Calculated properties

1. amorphous indium zinc oxide with an atomic In:Zn ratio of 5:1, O atom (of a hydroxyl; neighbours In at 2.18 Å (which has 6 O), In at 2.29 Å (6 O), In at 2.56 Å (6 O); H at 0.975 Å; 0.97 Å from the defect) at interstitial H (charge +1; as a hydroxyl; nearest metals Zn at 2.5 Å, In at 2.6 Å, In at 2.7 Å, In at 2.9 Å and In at 3.1 Å), 1 eV broadening, energies calibrated against the measured ZnO peak: r²SCAN with half a core hole (remark: such values missed their lab check; a learned potential made the glass) photon energy at which the O K-edge absorption cross section first reaches 0.25 Mb 533.22 eV, normalized first moment of the O K-edge XAS spectrum over 528–548 eV 539.81 eV, E_peak (O K-edge XAS, peak 1 of 3) 534.8 eV, energy of the 2nd of 3 maxima in the oxygen K-edge X-ray absorption spectrum 538.9 eV, O K-edge absorption peak energy (3rd of 3 peaks) 544.4 eV
2. amorphous indium zinc oxide with an atomic In:Zn ratio of 1:5, O atom (neighbours Zn at 2.03 Å (which has 4 O), In at 2.15 Å (5 O), In at 2.21 Å (5 O), In at 2.28 Å (6 O); 2.7 Å from the defect) at an O vacancy (charge 0; the missing O was bonded to 1 In and 3 Zn; nearest metals Zn at 1.7 Å, Zn at 1.8 Å, Zn at 2.1 Å, In at 2.2 Å and Zn at 2.9 Å), 1 eV broadening, energies calibrated against the measured ZnO peak: r²SCAN with a full core hole (remark: such values missed their lab check; a learned potential made the glass; it may ionize in a larger cell) photon energy at which the O K-edge absorption cross section first reaches 0.25 Mb 531.26 eV, normalized first moment of the O K-edge XAS spectrum over 528–548 eV 538.17 eV, E_peak (O K-edge XAS, peak 1 of 3) 532.6 eV, energy of the 2nd of 3 maxima in the oxygen K-edge X-ray absorption spectrum 537.9 eV, O K-edge absorption peak energy (3rd of 3 peaks) 542.2 eV
3. amorphous indium zinc oxide with an atomic In:Zn ratio of 2:1, O atom (neighbours In at 2.14 Å (which has 5 O), In at 2.16 Å (5 O), In at 2.30 Å (6 O), In at 2.33 Å (6 O)), sample 7, generated by quenching, no defect introduced, smeared by 1 eV, energy axis anchored to the peak position measured for ZnO: r²SCAN with a full core hole (remark: such values missed their lab check; a learned potential made the glass) photon energy at which the O K-edge absorption cross section first reaches 0.25 Mb 531.50 eV, normalized first moment of the O K-edge XAS spectrum over 528–548 eV 538.01 eV, E_peak (O K-edge XAS, peak 1 of 3) 533.1 eV, energy of the 2nd of 3 maxima in the oxygen K-edge X-ray absorption spectrum 537.2 eV, O K-edge absorption peak energy (3rd of 3 peaks) 538.9 eV
4. low-density a-InGaZnO4 (ρ = 4.75 g/cm³), O atom (neighbours Ga at 1.84 Å (which has 4 O), Zn at 1.91 Å (4 O), In at 2.00 Å (5 O)), sample 7, generated by quenching, no defect introduced, smeared by 1 eV, energy axis anchored to the peak position measured for ZnO: LAK with a full core hole on r²SCAN geometries (remark: such values missed their lab check; a learned potential made the glass) photon energy at which the O K-edge absorption cross section first reaches 0.25 Mb 531.72 eV, normalized first moment of the O K-edge XAS spectrum over 528–548 eV 538.56 eV, E_peak (O K-edge XAS, peak 1 of 3) 535.0 eV, energy of the 2nd of 3 maxima in the oxygen K-edge X-ray absorption spectrum 536.5 eV, O K-edge absorption peak energy (3rd of 3 peaks) 538.4 eV
5. amorphous indium gallium oxide with an atomic In:Ga ratio of 1:2, O atom (neighbours Ga at 1.84 Å (which has 4 O), In at 2.03 Å (4 O), In at 2.23 Å (4 O); 3.54 Å from the defect) at an O vacancy (charge 0; the missing O was bonded to 1 In and 2 Ga; nearest metals In at 1.6 Å, Ga at 1.7 Å, Ga at 2.4 Å, Ga at 3.2 Å and Ga at 3.7 Å), 1 eV broadening, energies calibrated against the measured ZnO peak: r²SCAN with a full core hole (remark: such values missed their lab check; a learned potential made the glass) photon energy at which the O K-edge absorption cross section first reaches 0.25 Mb 531.07 eV, normalized first moment of the O K-edge XAS spectrum over 528–548 eV 538.31 eV, E_peak (O K-edge XAS, peak 1 of 4) 533.2 eV, energy of the 2nd of 4 maxima in the oxygen K-edge X-ray absorption spectrum 536.7 eV, O K-edge absorption peak energy (3rd of 4 peaks) 537.9 eV, O K-edge XAS peak position (4th of 4 peaks) 540.0 eV
6. amorphous In-Ga-Zn-O (In:Ga:Zn = 5:1:6), O atom (of a hydroxyl; neighbours In at 2.06 Å (which has 6 O), In at 2.42 Å (5 O); H at 0.983 Å; 0.98 Å from the defect) at interstitial H (charge +1; as a hydroxyl; nearest metals Ga at 2.4 Å, In at 2.6 Å, Zn at 2.9 Å, In at 3.1 Å and In at 3.2 Å), 1 eV broadening, energies calibrated against the measured ZnO peak: r²SCAN with half a core hole (remark: such values missed their lab check; a learned potential made the glass) photon energy at which the O K-edge absorption cross section first reaches 0.25 Mb 532.49 eV, normalized first moment of the O K-edge XAS spectrum over 528–548 eV 539.65 eV, E_peak (O K-edge XAS, peak 1 of 3) 533.8 eV, energy of the 2nd of 3 maxima in the oxygen K-edge X-ray absorption spectrum 538.2 eV, O K-edge absorption peak energy (3rd of 3 peaks) 540.1 eV
7. amorphous In-Ga-Zn-O (In:Ga:Zn = 3:2:1), O atom (neighbours Ga at 1.82 Å (which has 4 O), Zn at 2.05 Å (4 O), Zn at 2.12 Å (5 O), In at 2.18 Å (5 O); 2.57 Å from the defect) at an O vacancy (charge 0; the missing O was bonded to 2 In and 1 Ga; nearest metals In at 1.7 Å, In at 1.8 Å, Ga at 2.4 Å, In at 3.0 Å and Ga at 3.4 Å), 1 eV broadening, energies calibrated against the measured ZnO peak: LAK with a full core hole on r²SCAN geometries (remark: such values missed their lab check; a learned potential made the glass) photon energy at which the O K-edge absorption cross section first reaches 0.25 Mb 532.07 eV, normalized first moment of the O K-edge XAS spectrum over 528–548 eV 538.56 eV, E_peak (O K-edge XAS, peak 1 of 2) 536.0 eV, energy of the 2nd of 2 maxima in the oxygen K-edge X-ray absorption spectrum 545.9 eV
8. amorphous In-Ga-Zn-O (In:Ga:Zn = 1:1:2), O atom (neighbours Ga at 1.86 Å (which has 4 O), Zn at 1.94 Å (4 O), Zn at 2.01 Å (4 O), In at 2.32 Å (6 O)), sample 7, generated by quenching, no defect introduced, smeared by 1 eV, energy axis anchored to the peak position measured for ZnO: r²SCAN with a full core hole (remark: such values missed their lab check; a learned potential made the glass) photon energy at which the O K-edge absorption cross section first reaches 0.25 Mb 532.83 eV, normalized first moment of the O K-edge XAS spectrum over 528–548 eV 538.47 eV, E_peak (O K-edge XAS, peak 1 of 2) 534.8 eV, energy of the 2nd of 2 maxima in the oxygen K-edge X-ray absorption spectrum 537.7 eV
9. amorphous In-Ga-Zn oxide (In:Ga:Zn = 1:4:1), mean spectrum of 8 random O atoms, defect-free, quenched sample 4, 1 eV broadening, energy scale calibrated to ZnO's measured peak: r²SCAN with half a core hole (remark: such values missed their lab check; a learned potential made the glass) photon energy at which the O K-edge absorption cross section first reaches 0.25 Mb 532.18 eV, normalized first moment of the O K-edge XAS spectrum over 528–548 eV 539.12 eV, E_peak (O K-edge XAS, peak 1 of 2) 535.2 eV, energy of the 2nd of 2 maxima in the oxygen K-edge X-ray absorption spectrum 537.9 eV
10. amorphous gallium zinc oxide with an atomic Ga:Zn ratio of 2:1, O atom (neighbours Ga at 1.81 Å (which has 4 O), Zn at 1.93 Å (4 O), Zn at 2.01 Å (4 O)), sample 4, generated by quenching, no defect introduced, smeared by 1 eV, energy axis anchored to the peak position measured for ZnO: r²SCAN with a full core hole (remark: such values missed their lab check; a learned potential made the glass) photon energy at which the O K-edge absorption cross section first reaches 0.25 Mb 532.11 eV, normalized first moment of the O K-edge XAS spectrum over 528–548 eV 538.50 eV, E_peak (O K-edge XAS, peak 1 of 2) 533.7 eV, energy of the 2nd of 2 maxima in the oxygen K-edge X-ray absorption spectrum 537.7 eV
11. amorphous indium gallium oxide with an atomic In:Ga ratio of 1:1, O atom (neighbours Ga at 1.85 Å (which has 4 O), Ga at 1.88 Å (4 O), Ga at 1.95 Å (4 O)), sample 7, generated by quenching, no defect introduced, smeared by 1 eV, energy axis anchored to the peak position measured for ZnO: r²SCAN with half a core hole (remark: such values missed their lab check; a learned potential made the glass) photon energy at which the O K-edge absorption cross section first reaches 0.25 Mb 533.22 eV, normalized first moment of the O K-edge XAS spectrum over 528–548 eV 539.05 eV, E_peak (O K-edge XAS, peak 1 of 2) 536.0 eV, energy of the 2nd of 2 maxima in the oxygen K-edge X-ray absorption spectrum 538.8 eV
12. amorphous gallium zinc oxide with an atomic Ga:Zn ratio of 1:5, O atom (neighbours Zn at 2.00 Å (which has 4 O), Zn at 2.01 Å (4 O), Zn at 2.05 Å (4 O), Zn at 2.06 Å (4 O); 2.86 Å from the defect) at an O vacancy (charge +2; the missing O was bonded to 1 Ga and 3 Zn; nearest metals Zn at 2.2 Å, Zn at 2.4 Å, Zn at 2.8 Å, Ga at 2.9 Å and Ga at 3.1 Å), 1 eV broadening, energies calibrated against the measured ZnO peak: LAK with a full core hole on r²SCAN geometries (remark: such values missed their lab check; a learned potential made the glass; includes a lasting rearrangement of the glass) photon energy at which the O K-edge absorption cross section first reaches 0.25 Mb 531.33 eV, normalized first moment of the O K-edge XAS spectrum over 528–548 eV 538.25 eV, E_peak (O K-edge XAS, peak 1 of 3) 532.3 eV, energy of the 2nd of 3 maxima in the oxygen K-edge X-ray absorption spectrum 535.2 eV, O K-edge absorption peak energy (3rd of 3 peaks) 542.0 eV
13. amorphous Ga-Zn oxide (Ga:Zn = 1:2), O atom (of a hydroxyl; neighbours Zn at 1.91 Å (which has 4 O), Zn at 1.96 Å (4 O); H at 0.984 Å; 0.98 Å from the defect) at interstitial H (charge +1; as a hydroxyl; nearest metals Zn at 2.3 Å, Zn at 2.4 Å, Ga at 2.5 Å, Zn at 2.8 Å and Zn at 3.0 Å), 1 eV broadening, energy scale calibrated to ZnO's measured peak: r²SCAN with half a core hole (remark: such values missed their lab check; a learned potential made the glass) photon energy at which the O K-edge absorption cross section first reaches 0.25 Mb 533.64 eV, normalized first moment of the O K-edge XAS spectrum over 528–548 eV 540.29 eV, E_peak (O K-edge XAS, peak 1 of 2) 537.1 eV, energy of the 2nd of 2 maxima in the oxygen K-edge X-ray absorption spectrum 540.9 eV
14. amorphous indium gallium oxide with an atomic In:Ga ratio of 1:5, O atom (neighbours Ga at 1.85 Å (which has 5 O), Ga at 1.88 Å (4 O), Ga at 2.10 Å (5 O)), sample 6, generated by quenching, no defect introduced, smeared by 1 eV, energy axis anchored to the peak position measured for ZnO: r²SCAN with a full core hole (remark: such values missed their lab check; a learned potential made the glass) photon energy at which the O K-edge absorption cross section first reaches 0.25 Mb 532.31 eV, normalized first moment of the O K-edge XAS spectrum over 528–548 eV 538.85 eV, E_peak (O K-edge XAS, peak 1 of 2) 534.0 eV, energy of the 2nd of 2 maxima in the oxygen K-edge X-ray absorption spectrum 538.6 eV
15. amorphous In-Ga-Zn-O (In:Ga:Zn = 2:3:1), O atom (neighbours Zn at 2.01 Å (which has 3 O), In at 2.12 Å (5 O), In at 2.15 Å (6 O), In at 2.30 Å (6 O); 2.71 Å from the defect) at an O vacancy (charge 0; the missing O was bonded to 2 In, 1 Ga and 1 Zn; nearest metals Zn at 1.6 Å, Ga at 1.7 Å, In at 2.4 Å, In at 2.6 Å and In at 3.5 Å), 1 eV broadening, energies calibrated against the measured ZnO peak: LAK with a full core hole on r²SCAN geometries (remark: such values missed their lab check; a learned potential made the glass) photon energy at which the O K-edge absorption cross section first reaches 0.25 Mb 531.57 eV, normalized first moment of the O K-edge XAS spectrum over 528–548 eV 538.23 eV, E_peak (O K-edge XAS, peak 1 of 2) 533.5 eV, energy of the 2nd of 2 maxima in the oxygen K-edge X-ray absorption spectrum 539.0 eV
16. amorphous In-Ga-Zn-O (In:Ga:Zn = 2:1:3), O atom (neighbours Ga at 1.79 Å (which has 4 O), In at 2.13 Å (5 O), In at 2.17 Å (4 O); 2.68 Å from the defect) at an O vacancy (charge 0; the missing O was bonded to 1 In, 2 Ga and 1 Zn; nearest metals Ga at 1.5 Å, In at 1.9 Å, Zn at 2.0 Å, Ga at 2.4 Å and In at 3.2 Å), 1 eV broadening, energies calibrated against the measured ZnO peak: r²SCAN with a full core hole (remark: such values missed their lab check; a learned potential made the glass) photon energy at which the O K-edge absorption cross section first reaches 0.25 Mb 531.57 eV, normalized first moment of the O K-edge XAS spectrum over 528–548 eV 538.51 eV, E_peak (O K-edge XAS, peak 1 of 4) 533.0 eV, energy of the 2nd of 4 maxima in the oxygen K-edge X-ray absorption spectrum 535.8 eV, O K-edge absorption peak energy (3rd of 4 peaks) 538.0 eV, O K-edge XAS peak position (4th of 4 peaks) 541.7 eV